compound & system & method & remark & result \\
\hline
the reaction IrCl3* → IrCl2* + Cl* on Si-terminated IrSi(011) (axes b < a < c) precovered with 3.8 N(CH3)2 per nm² & 1.57 nm² cell & rev-vdW-DF2 & this method missed its lab check on clean surfaces' barriers; the saddle has no imaginary mode on a rigid slab; the layer rearranges into a higher form than its reference, and a lower one may exist; an earlier saddle may be higher & energy of the transition state relative to the gas-phase reactant -4.05 eV \\
clean Ni(111) single-crystal surface & ordered monolayer of the carboxylic acid C5H10O2 (R-COOH → RCOO* + ½ H2, R = butyl), grafting density 4.81 molecules/nm², 1 per simulation cell & r²SCAN+rVV10 on rev-vdW-DF2 geometries & not checked against measurements & reaction energy per molecule (from the uncoated surface and the gas, negative if favourable) -1.46 eV; work function of the uncoated surface 5.02 eV \\
second transition state in the aqueous cleavage of the Ge-Ge bond of Ge(GeH3)2(OH)-GeH3 (a cluster model of germanium) by F⁻ with NH4⁺ & 3 further explicit waters, etchant at 1 mol/L, its parts already together, direct path with no adduct; at this point: H transfer & ωB97M-V/SMD//B3LYP-D4 & - & intrinsic atomic orbital charge on the central Ge 0.94 e; intrinsic atomic orbital charge on the leaving Ge -0.09 e \\
protonolysis reaction PtF6(g) + CH3SH(g) → Pt(CH3S)F5(g) + HF(g) & - & PBE0-D3(BJ)//ωB97X-D3(BJ) & the same calculation in ωB97M-V missed its lab check on activation energies; one step's saddle wasn't found in DFT; strong spin-orbit coupling is left out & transition-state enthalpy at 298 K (relative to the separated reactants, triplet path, step 2 of 2) -172.4 kJ/mol \\
H2O* → OH* + H* on Ru(0001) with 1.9 chd per nm² & 1.59 nm² cell, chd: 1,3-cyclohexadiene & optB88-vdW//rev-vdW-DF2 & the same calculation in rev-vdW-DF2 missed its lab check on clean surfaces' barriers; any barrier to entering the layer is left out & energy of the transition state relative to the gas-phase reactant 0.12 eV \\
N on O's site in amorphous Ga-Zn oxide (Ga:Zn = 2:1) & at an O site originally bonded to Ga at 1.94 Å, Zn at 1.97 Å, Zn at 1.98 Å, Ga at 2.13 Å, Fermi level at the conduction band minimum, against ½N2 and ½O2 & HSE & a learned potential made the glass; not checked against measurements, and a related check on crystals missed; one site in one model; includes a lasting rearrangement of the glass & formation energy (charge +1) 6.11 eV \\
clean Nb(110) single-crystal surface & ordered monolayer of the phosphonic acid C8H19O3P (R-PO(OH)2 → RPO3H* + ½ H2, R = octyl), grafting density 5.21 molecules/nm², 2 per simulation cell & optB88-vdW on rev-vdW-DF2 geometries & this kind of calculation missed its lab check; such changes were mostly too negative; noisy by about 0.05 eV & change in work function on coating -2.49 eV \\
reaction Ir(EtCp)(CO)2* → Ir(EtCp)(CO)* + CO* on Ir(111) precovered with 5.6 NH per nm² & supercell area of 1.61 nm² & RPBE//rev-vdW-DF2 & the layer has a lower arrangement that the search missed; the barrier may be too high, as the path starts above the reactants' lowest state; the layer rearranges into a higher form than its reference, and a lower one may exist; the search may have missed a lower arrangement of the layer & energy of the transition state relative to the gas-phase reactant 0.93 eV \\